the fourth transition state in the aqueous cleavage of the Al-O bond of Al(OH)2(H2O)-OAl(OH)2(H2O) (a cluster model of Al2O3) by HO2⁻ (keeping its O-O bond), 3 further explicit waters, etchant at 1 mol/L, a path on which the metal first binds the new group; at this point: Al-O breaks by ωB97M-V/SMD//B3LYP-D4 => WBI(Al–O_leaving) 0.13
HfZrO₄ (Pc), aluminum–hydrogen defect pair (Al_Hf–Hᵢ), polar orthorhombic phase, Hf and Zr in alternate (001) planes, charge +1, spin 1/2, about C1 symmetry, nucleus: H with 1 O at 0.98 Å and 1 Zr at 2.45 Å, part of the defect, 3.08 Å from the atom with the most spin by r2SCAN on HSE06 geometries (remark: a lower, rearranged state exists) => ¹H Fermi contact coupling 0.20 MHz, ¹H anisotropic hyperfine constant b (A∥ = a + 2b) 4.78 MHz, N↑ − N↓ in the atom's Voronoi cell 0.005 electrons